We ran r2SCAN meta-GGA on ZrSiC₂ [P6₃mc, no. 186] and found that its computed electronic band gap is 1.12 eV.

When the hafnium tantalum titanium oxide HfTa₂TiO₈ [Pm, no. 6] (external pressure of 8 GPa) is calculated with LAK, the magnetic moment per atom is 0.08 μB/atom.

We ran DFT (PBEsol) on the platinum palladium cobalt silicide PtPd₂Co₃Si₃ [Amm2, no. 38] and found that its ρ is 9.983 g/cc, its avg. NN distance rNN is 2.333 Å, its cell parameter a is 3.580 Å, its b-axis lattice constant is 10.36 Å, its c is 5.999 Å and its mean bond length between the Pt site and its 15 nearest neighbours is 2.787 Å.

When Ga2B2N3As [Pmm2] is calculated with HSE06@PBE, the computed Eg^dir is 1.918 eV.